Computed values

Hf1 O4 Zr1 in Pc, #7, substitutional N impurity at the O site, polar orthorhombic phase, Hf and Zr in alternate (001) planes, charge 0, spin 1/2, on the O site with 2 Hf and 1 Zr at a mean 2.11 Å, about C1 symmetry, nucleus: O with 2 Hf at 2.13 to 2.26 Å and 2 Zr at 2.13 to 2.28 Å, 2.84 Å from the atom with the most spin
functional: PBEsol on HSE06 geometries
remark: this charge is never the stable one
Fermi contact hyperfine coupling a_iso of ¹⁷O: -5.16 MHz
electron–nuclear dipolar coupling constant T for ¹⁷O (A∥ = A_iso + 2T): -4.58 MHz
quadrupolar coupling constant χ of oxygen-17: -1.12 MHz
spin-up minus spin-down electron count in the atom's Voronoi cell: 0.029 electrons

non-crystalline In–Ga–Zn oxide with [In]:[Ga]:[Zn] = 1:1:2, Ga atom (bonded to 4 O; 3.46 Å from the defect) at an O vacancy (charge +2; the missing O was bonded to 2 Ga and 1 Zn; nearest metals Ga at 2.1 Å, Zn at 2.4 Å, Zn at 3.1 Å, Ga at 3.2 Å and Zn at 3.5 Å)
functional: r²SCAN
remark: not checked against measurements; a learned potential made the glass; without the cell's charged background, about 0.2 eV higher per unit of positive charge; with the core hole its sign may differ
initial-state Ga 1s core-level binding energy shift relative to the Ga average in the defect-free film: -0.05 eV
initial-state chemical shift of the Ga 1s XPS binding energy from the same atom's defect-free value: 0.03 eV

diamond cubic Si in Fd-3m, Ga on Si's site next to Ga on Si's site, charge -1, spin 1/2, about D3d symmetry, nucleus: Si with 4 Si at 2.36 Å, 6.54 Å from the atom with the most spin, mean of 6 alike
functional: r2SCAN on HSE06 geometries
remark: the isotropic part lacks core polarization
isotropic part of the ²⁹Si hyperfine tensor: -0.64 MHz
²⁹Si dipolar hyperfine coupling T (A∥ = a_iso + 2T): -0.45 MHz

MoO₂Cl₂ on fluorinated bixbyite Y₂O₃(111) (3.1 bridging F/nm²), 0.52 intact molecules per nm²
functional: ωB97M-V//r2SCAN+rVV10
remark: not checked against measurements; at best metastable, as a reacted form is lower in r2SCAN+rVV10
ΔE_ads (negative means binding): -2.50 eV

diamond-cubic Ge in Fd-3m, O on Ge's site, charge -1, 1 unpaired electron, O relaxed off the site, like an interstitial beside a vacancy, no free-carrier scattering, 1e20 defects/cm³
functional: PBEsol (partly with r2SCAN force constants) + T-matrix and Boltzmann transport
remark: the same calculation in r2SCAN missed its lab check on dopants that give free carriers; leaves out scattering by the defect's spin or reorientation; from a small supercell, whose images affect the defect strongly; the host's gap nearly or wholly closes in this functional; rough, as an atom is too loosely held to be harmonic; the force constants are rough; sensitive to a small gap between the defect's levels
300 K lattice thermal conductivity with phonon MFPs boundary-limited to 20 nm: 4.68 W/(m K)
300 K lattice thermal conductivity with phonon MFPs boundary-limited to 100 nm: 7.19 W/(m K)
300 K lattice thermal conductivity with phonon MFPs boundary-limited to 1000 nm: 9.89 W/(m K)

Si–Si bond rupture in aqueous medium with HF as the etching species (silicon represented by the cluster Si(OH)₃–SiH₃), 1 further explicit water, etchant at 1 mol/L, associative path
functional: B3LYP-D4/C-PCM
remark: this method missed its lab check
ΔG(lower → upper point) at T = 25 °C using the barrier-determining pair from ωB97M-V: 120.7 kJ/mol

rutile TiO2 with 1 Al for Ti and 1 Ta for Ti in 8 formula units, lowest arrangement found, stress-free, space group Cm, the ideal rutile cell's axes a ≤ b, single domain at 0 K and fixed strain
functional: PBEsol
remark: the same calculation in r2SCAN+rVV10 missed its lab check; the cell is polar, so this may be a frozen ferroelectric's response; undoped rutile TiO2 comes out much too soft
lowest eigenvalue of ε(0): 101
intermediate principal static dielectric constant: 105
max. principal static k-value: 153

alpha-quartz SiO₂, substitutional P impurity at the Si site adjacent to a substitutional B impurity at the Si site, charge +1, spin 1/2, about C1 symmetry, nucleus: Si with 4 O at 1.59 to 1.67 Å, 1.67 Å from the atom with the most spin
functional: HSE06
remark: the isotropic part lacks core polarization
smallest-magnitude principal value of the ²⁹Si hyperfine tensor: 17.0 MHz
intermediate-magnitude principal value of the ²⁹Si hyperfine tensor: 18.9 MHz
²⁹Si HF tensor principal value Aii (largest in magnitude): 19.1 MHz